DFT results

compound & symmetry & theory & formation energy [eV per atom] & measured \\
\hline
CuSO4 & I-4 & HSE06 hybrid DFT & -1.20 & CuSO4 (orthorhombic, Pnma): formation enthalpy = -769.9 kJ/mol (298 K) \\
Cs₃HF₂ & P3̄m1, trigonal & DFT-LDA & -2.00 & - \\
InAlSe₂ & C2/c, monoclinic & DFT (PBEsol) & -0.64 & - \\
In₃Al₂AsSb₄ & R3m, rhombohedral & DFT (PBEsol) & -0.11 & - \\